First-principles data

Q: What does DFT (r2SCAN) give for the (116) surface of Cs2Zn2As2Cl in I4/mmm?
A: The surface energy σ is 0.28 J m⁻².

Task: estimate the DFT (r2SCAN) result for the (211) surface of ZnO2 in Pa-3 (remark: may be polar).
Answer: surface energy σ 1.17 J m⁻²

Task: estimate the DFT (r2SCAN) result for the (11-20) surface of Co<sub>4</sub>InMn<sub>2</sub>Sn in R-3m.
Answer: surface energy σ 1.66 J m⁻²

Q: What does DFT (r2SCAN) give for the (111) surface of B<sub>2</sub>LaOs<sub>2</sub> in Fddd?
A: The surface energy σ is 1.70 J m⁻².